Simulation summary

NbZrO4 (P4/mmm) by PBEsol -> average DOS within approximately ±0.2 eV of the Fermi level 0.715 states/eV per atom
ordered Sn0.2Si0.8C (P3m1), -3% uniaxial deformation along [1-100] by GLLB-SC -> electron effective mass 0.39 m₀
C15 MgZn2 (Fd-3m) by rVV10 -> E_form -0.11 eV/atom [measured: MgZn2 (MgZn2 type (C14), P63/mmc): formation enthalpy -32.7 kJ/mol (298 K)]
EuBi2S4 (Pnma) by PBE+U -> calculated band gap on the k-point mesh, which may exceed the true gap (0 if below 0.1 eV) 1.30 eV